Computed values

Formula & Space group & System & Theory & d$_{min}$(Co–Co) [Å] \\
\hline
MnFe3Co2Ni10 & Pmm2 & far pair & PBEsol & 5.543 \\